Calculations on carbon in an interstitial position in ordered Sc0.125Al0.875N (space group Cm) (ordered alloy) with DD-RSH-CAM (remark: a lower state may be missing; this method missed its lab check) yield a (+4/+3) thermodynamic transition level above the valence band edge of 1.64 eV, a (+4/+3) thermodynamic transition level below the conduction band edge of 4.38 eV, a (+3/+2) thermodynamic transition level above the valence band edge of 1.96 eV, a (+3/+2) thermodynamic transition level below the conduction band edge of 4.05 eV, a (+2/+1) thermodynamic transition level above the valence band edge of 2.59 eV and a (+2/+1) thermodynamic transition level below the conduction band edge of 3.42 eV.
With DD-r2SCAN, we obtain for the zirconium–hydrogen complex (Zr_Al–H_i) in aluminum nitride (AlN) (energetically preferred configuration in each charge state) (remark: not checked against measurements) a (0/-1) thermodynamic transition level above the valence band edge of 5.67 eV, a pressure coefficient of ε(0/-1) − E_V of 12 meV/GPa and a shift per unit pressure of the (0/-1) trap depth measured from the conduction band edge, E_C − E_T of 32 meV/GPa.
With hybrid DFT (HSE06), we obtain for mercury at a substitutional site in germanium (Ge) (net magnetization 1 μB (q = -1), 0 μB (q = -2)) a (-1/-2) thermodynamic transition level above the valence band edge of 0.32 eV and a (-1/-2) thermodynamic transition level below the conduction band edge of 0.47 eV. When Ge (Fd-3m) is measured, the defect level above the valence band is 0.087 eV (for Hg, double acceptor, first level) and the defect level above the valence band is 0.23 eV (for Hg, double acceptor, second level).
With hybrid DFT (HSE06), we obtain for C on O's site in hexagonal La2O3 (space group P-3m1) (on the 1a site with 6 La + 6 O neighbours at a mean 2.94 Å) (remark: r2SCAN misplaces the host's 4f levels; a charge may not be stable; the host's gap may be too narrow) a (+2/+1) thermodynamic transition level above the valence band edge of 2.98 eV, a (+2/+1) thermodynamic transition level below the conduction band edge of 2.29 eV, a (+1/0) thermodynamic transition level above the valence band edge of 3.00 eV, a (+1/0) thermodynamic transition level below the conduction band edge of 2.28 eV, a (0/-1) thermodynamic transition level above the valence band edge of 3.01 eV and a (0/-1) thermodynamic transition level below the conduction band edge of 2.26 eV.
Calculations on arsenic substituting for titanium in rhombohedral barium titanate (space group R3m) with DD-RSH-CAM (remark: this method missed its lab check) yield a (+1/-1) thermodynamic transition level above the valence band edge of 3.38 eV and a (+1/-1) thermodynamic transition level below the conduction band edge of 1.92 eV.
Calculations on platinum at a substitutional site in silicon (Si) with hybrid DFT (HSE06) (remark: not converged with the cell's size; spin-orbit coupling matters here, and is left out; less sure for a partly filled d or f shell) yield a (+1/0) thermodynamic transition level above the valence band edge of 0.34 eV, a (+1/0) thermodynamic transition level below the conduction band edge of 0.80 eV, a (0/-1) thermodynamic transition level above the valence band edge of 0.90 eV and a (0/-1) thermodynamic transition level below the conduction band edge of 0.24 eV. As measured, Si (Fd-3m) has a defect level above the valence band of 0.32 eV (for Pt, donor, deep), a defect level below the conduction band of 0.82 eV (for Pt, donor), a defect level above the valence band of 0.92 eV (for Pt, acceptor, upper of two levels) and a defect level below the conduction band of 0.25 eV (for Pt, acceptor, deep).
With r2SCAN+rVV10 with spin–orbit coupling, we obtain for interstitial Al inside the layer in free-standing monolayer 2H-WSe2 (remark: the same atoms are lower as another defect; such values missed their lab check) a (0/-1) thermodynamic transition level above the valence band edge of 0.87 eV, a (0/-1) thermodynamic transition level below the conduction band edge of 0.54 eV and a CTL (0/-1) w.r.t. vacuum of -4.22 eV.
Calculations on boron substituting for oxygen in α-alumina with DD-RSH-CAM (remark: the host's gap may be too wide) yield a (-2/-3) thermodynamic transition level above the valence band edge of 8.83 eV and a (-2/-3) thermodynamic transition level below the conduction band edge of 1.15 eV.
With r2SCAN+rVV10 with HSE06 band edges, we obtain for chromium substituting for molybdenum in 3R-molybdenum disulfide (remark: less sure for a partly filled d or f shell; this method missed its lab check) a (0/-1) thermodynamic transition level above the valence band edge of 1.05 eV and a (0/-1) thermodynamic transition level below the conduction band edge of 0.38 eV.
With DD-RSH-CAM, we obtain for zirconium substituting for cadmium in greenockite (cadmium sulfide) (remark: less sure for a partly filled d or f shell) a (+2/+1) thermodynamic transition level above the valence band edge of 2.22 eV and a (+2/+1) thermodynamic transition level below the conduction band edge of 0.59 eV.
With DFT (r2SCAN), we obtain for Ir on Si's site in alpha-quartz SiO2 (space group P3221) (net spin 1 μB at charge -2 and 2 μB at charge -3, in a metastable form at charge -2) (remark: the spin is unsure; an unsure charge correction; this method missed its lab check) a (-2/-3) thermodynamic transition level above the valence band edge of 5.82 eV and a (-2/-3) thermodynamic transition level below the conduction band edge of 0.78 eV.
Calculations on O at an interstitial site in amorphous InGaZnO4 formed by cooling at 270 K/ps (at a site where it rests at charge 0 as a peroxide ion, with O bonded to Zn at 1.91 Å, Ga at 2.05 Å, and O bonded to Ga at 1.98 Å, Zn at 1.99 Å) with hybrid DFT (HSE06) (remark: a learned potential made the glass; not checked against measurements, and a related check on crystals missed; one site in one model) yield a (0/-2) thermodynamic transition level above the valence band edge of 1.35 eV.
With DD-RSH-CAM, we obtain for ruthenium substituting for germanium in quartz-type germanium dioxide (remark: not converged with the cell's size; less sure for a partly filled d or f shell; the carriers may be the host's own; a charge may not be stable; the host's gap may be too wide) a (+3/+2) thermodynamic transition level above the valence band edge of 1.31 eV and a (+3/+2) thermodynamic transition level below the conduction band edge of 7.36 eV.
With dielectric-dependent range-separated hybrid r2SCAN, we obtain for interstitial S inside the layer in free-standing monolayer TiS3 (remark: the same atoms are lower as another defect; such values missed their lab check) a (+2/+1) thermodynamic transition level above the valence band edge of -0.13 eV, a (+2/+1) thermodynamic transition level below the conduction band edge of 1.63 eV, a CTL (+2/+1) w.r.t. vacuum of -6.15 eV, a (+1/0) thermodynamic transition level above the valence band edge of 0.39 eV, a (+1/0) thermodynamic transition level below the conduction band edge of 1.12 eV and a CTL (+1/0) w.r.t. vacuum of -5.64 eV.
Calculations on cobalt substituting for zirconium in baddeleyite (zirconia) (net magnetization 5 μB (q = +2), 4 μB (q = +1)) with DD-r2SCAN (remark: the same atoms are lower as another defect; the spin is unsure; the host itself traps this carrier about as well) yield a (+2/+1) thermodynamic transition level above the valence band edge of 0.83 eV and a (+2/+1) thermodynamic transition level below the conduction band edge of 5.18 eV.
Calculations on sulfur substituting for nitrogen in β-silicon nitride (3-coordinate N site, mean N–Si bond length 1.73 Å, spin-only moments 0 μB (charge +1) and 1 μB (charge 0)) with hybrid DFT (HSE06) (remark: one charge is never the lowest (negative U)) yield a (+1/0) thermodynamic transition level above the valence band edge of 4.17 eV and a (+1/0) thermodynamic transition level below the conduction band edge of 1.60 eV.
Calculations on K on Ta's site in B-Ta2O5 (space group C2/c) with r2SCAN with HSE06 band edges (remark: the host's gap is unsure; the carriers probably lie mostly on the host's atoms) yield a (+1/-1) thermodynamic transition level above the valence band edge of 1.56 eV and a (+1/-1) thermodynamic transition level below the conduction band edge of 3.18 eV.
Calculations on yttrium substituting for molybdenum in 2H-molybdenum diselenide with r2SCAN+rVV10 with HSE06 band edges (remark: a charge may not be stable; less sure for a partly filled d or f shell; this method missed its lab check) yield a (-2/-3) thermodynamic transition level above the valence band edge of 1.27 eV and a (-2/-3) thermodynamic transition level below the conduction band edge of 0.13 eV.
Calculations on B on P's site in free-standing monolayer phosphorene with r2SCAN+rVV10 with spin–orbit coupling (remark: such values missed their lab check) yield a (0/-1) thermodynamic transition level above the valence band edge of 1.16 eV, a (0/-1) thermodynamic transition level below the conduction band edge of -0.12 eV and a CTL (0/-1) w.r.t. vacuum of -4.04 eV.
Calculations on yttrium substituting for niobium in B-niobium pentoxide (space group C2/c) with hybrid DFT (HSE06) (remark: the host's gap is unsure) yield a (0/-2) thermodynamic transition level above the valence band edge of 1.58 eV and a (0/-2) thermodynamic transition level below the conduction band edge of 2.60 eV.
With r2SCAN+rVV10 with spin–orbit coupling, we obtain for Si on Hf's site in free-standing monolayer 1T-HfS2 (remark: such values missed their lab check) a (0/-1) thermodynamic transition level above the valence band edge of 1.46 eV, a (0/-1) thermodynamic transition level below the conduction band edge of 0.10 eV, a CTL (0/-1) w.r.t. vacuum of -5.18 eV, a (-1/-2) thermodynamic transition level above the valence band edge of 1.91 eV, a (-1/-2) thermodynamic transition level below the conduction band edge of -0.34 eV and a CTL (-1/-2) w.r.t. vacuum of -4.73 eV.
With DFT (r2SCAN), we obtain for an oxygen divacancy (v_O–v_O) in o-hafnium oxide (space group Pca2_1) (energetically preferred configuration in each charge state) (remark: its two charges lie on unlike sites or axes; not checked against measurements) a (0/-2) thermodynamic transition level above the valence band edge of 4.36 eV, a pressure coefficient of ε(0/-2) − E_V of 13 meV/GPa and a shift per unit pressure of the (0/-2) trap depth measured from the conduction band edge, E_C − E_T of -2 meV/GPa.
Calculations on an extra Na atom in organosilicate glass (SiCOH) with one methyl group to each Si (mean over cells' lowest sites) with DFT (r2SCAN) (remark: not checked against measurements; the glass is a bond-switching model) yield a (+1/0) thermodynamic transition level above the valence band edge of 5.12 eV.
With r2SCAN+rVV10 with spin–orbit coupling, we obtain for free-standing single layer of 1T-PtSe2 with one adsorbed hydrogen atom (remark: such values missed their lab check) a (+1/0) thermodynamic transition level above the valence band edge of 0.30 eV, a (+1/0) thermodynamic transition level below the conduction band edge of 1.09 eV, a CTL (+1/0) w.r.t. vacuum of -5.45 eV, a (0/-1) thermodynamic transition level above the valence band edge of 1.33 eV, a (0/-1) thermodynamic transition level below the conduction band edge of 0.06 eV and a CTL (0/-1) w.r.t. vacuum of -4.42 eV.